Within DFT-r2SCAN, the (331) face of Heusler SnTiPd2 is found to have a surface formation energy of 1.42 J m-2.

The (40-3) face of TaOI2Br in Cm was studied in r2SCAN+rVV10, where its surface formation energy equals 0.14 J m-2.

Within DFT-r2SCAN, the (0001) surface of Mn3CrTe6 in P-31c is found to have a surface formation energy of 0.41 J m-2.

Within DFT-r2SCAN, the (001) face of CuCoFe2 in P4/mmm is found to have a surface formation energy of 2.15 J m-2.

Within DFT-r2SCAN, the (211) face of Co6TiSc in Fm-3m (remark: perhaps lowered by a distortion) is found to have a surface formation energy of 2.02 J m-2.

Within DFT-r2SCAN, the (100) surface of Mn2FeIr in P4/mmm is found to have a surface formation energy of 2.39 J m-2.

The (101) face of BiBaCs in Pnma was studied in r2SCAN+rVV10, where its surface formation energy equals 0.37 J m-2.

The (101) face of FeMnCrC in Pna2_1 was studied in DFT-r2SCAN, where its surface formation energy equals 2.17 J m-2.

Within DFT-r2SCAN, the (112) face of AlMn4Ti2Si in P4/mmm is found to have a surface formation energy of 1.79 J m-2.

Within DFT-r2SCAN, the (131) surface of LiCN in Cmcm is found to have a surface formation energy of 0.60 J m-2.

Within DFT-r2SCAN, the (113) face of CoReNb2B3 in Cmcm is found to have a surface formation energy of 2.95 J m-2.

The (100) face of Sn2Cs2Se3 in P2_13 was studied in r2SCAN+rVV10, where its surface formation energy equals 0.18 J m-2.

Within DFT-r2SCAN, the (111) face of Fe3Mn4Mo in Fmmm is found to have a surface formation energy of 2.10 J m-2.

Within DFT-r2SCAN, the (211) face of Ir5Ni2Fe9 in P4/mmm is found to have a surface formation energy of 2.37 J m-2.

The (114) face of Ni2Mg4GeO8 in I4/mmm was studied in DFT-r2SCAN, where its surface formation energy equals 1.70 J m-2.

The (121) face of RuZr4 in I4/m was studied in DFT-r2SCAN, where its surface formation energy equals 1.67 J m-2.

The (31-2) face of Ni2TcB2 in C2/m (spin polarisation off) was studied in DFT-r2SCAN, where its surface formation energy equals 2.37 J m-2.

Within DFT-r2SCAN, the (105) surface of Mn2Cu in I4/mmm is found to have a surface formation energy of 2.15 J m-2.

The (230) face of cadmium telluride (CdTe) in Pbca was studied in r2SCAN+rVV10, where its surface formation energy equals 0.35 J m-2.

Within DFT-r2SCAN, the (0001) face of manganese metastannate (MnSnO3) in R3c is found to have a surface formation energy of 0.79 J m-2.

The (01-11) surface of Ni5P4 in P3m1 (no spin) was studied in DFT-r2SCAN, where its surface formation energy equals 0.88 J m-2.

Within DFT-r2SCAN, the (001) face of V8La4SrBa3O24 in P4/mmm (remark: may be polar) is found to have a surface formation energy of 1.17 J m-2.

The (001) face of CoCrThYSi4 in Pmmn was studied in DFT-r2SCAN, where its surface formation energy equals 1.67 J m-2.

Within DFT-r2SCAN, the (12-32) face of AlBe3Ni8Si4 in R3 (spin polarisation off) is found to have a surface formation energy of 2.11 J m-2.

Within DFT-r2SCAN, the (121) face of RuBi2O6 in P-1 is found to have a surface formation energy of 0.72 J m-2.

Within DFT-r2SCAN, the (010) face of wurtz-kesterite CZGS is found to have a surface formation energy of 0.38 J m-2.

Within DFT-r2SCAN, the (110) surface of Mn2Ti7Nb2N9 in I4/mmm is found to have a surface formation energy of 1.42 J m-2.

Within DFT-r2SCAN, the (11-20) face of Al2Be6O9 in P-31m is found to have a surface formation energy of 1.49 J m-2.

The (103) face of GaInZnS4 in I-4 was studied in r2SCAN+rVV10, where its surface formation energy equals 0.80 J m-2.

Within DFT-r2SCAN, the (111) face of CdSrI4 in Cmcm is found to have a surface formation energy of 0.13 J m-2.

The (110) face of BiSbCl8 in P2 was studied in r2SCAN+rVV10, where its surface formation energy equals 0.11 J m-2.

The (100) face of Ni4LiO8 in F-43m was studied in DFT-r2SCAN, where its surface formation energy equals 0.87 J m-2.